Simulation summary

| Formula | Space group | Case | Method | Remark | Result |
|---|---|---|---|---|---|
| Pb2Bi2Se5 | P-3m1 | - | r2SCAN meta-GGA | - | electronic permittivity by r2SCAN 16.42 |
| Rb16Li8TlAl7H48 | C2/m | - | r2SCANh | - | magnetic moment 0.00 μB per atom |
| Mo2GaC MAX phase | P63/mmc | - | DFT-LDA | - | shear modulus 106 GPa; Young's modulus 274 GPa |
| La3BiO6 | R-3 | - | the study of doping limits (r2SCAN, against HSE06's band edges) | - | n-type doping limit below the conduction-band bottom 2.28 eV |
| Ca7MgZn8O16 | Cm | - | r2SCANh | - | magnetic moment 0.00 μB per atom |
| PrBeN | Cmcm | - | r2SCAN+rVV10 | 4f moments left out | magnetic moment 0.00 μB per atom |
| Be15FeO16 | Cm | - | PBE0 | - | calculated band gap 4.68 eV |
| La3Pd3Au2 | P-62m | - | r2SCAN meta-GGA | - | volume 23.6 Å³ per atom |
| RuSb3O7 | C2 | - | r2SCAN+rVV10 | the magnetic order is undecided | magnetic moment 0.09 μB per atom |
| YSc3O6 | P21/m | - | r2SCAN meta-GGA | - | density 4.61 g/cm³; energy above competing phases 42 meV/atom; cohesive energy 7.15 eV/atom |
| TaCuGa2 | I4/mmm | - | r2SCAN meta-GGA | - | volume 15.1 Å³ per atom |
| rhombohedral tetraaluminium tricarbide | R-3m | - | r2SCAN meta-GGA | - | shear modulus 124 GPa; Young's modulus 300 GPa |
| Sr3W2O9 | C2/c | - | DD-r2SCANH with spin-orbit coupling | - | excess of the least direct gap over the band gap by DD-r2SCANH 0.00 eV |
| Y15SnSi16 | Cmm2 | Sn in dilute solid solution | r2SCAN meta-GGA | with the Sn on Si | heat of solution of the dopant -0.83 eV; heat of solution of the dopant at saturation 0.44 eV; change of volume by one atom of the dopant 11.6 Å³; binding energy of the dopant with a vacancy 0.24 eV |
| V54O | P4/mmm | no spin | r2SCAN meta-GGA | - | volume 13.1 Å³ per atom |
| bismuth diselenide | C2/m | - | r2SCAN, over all directions | - | electron effective mass 0.30 electron masses |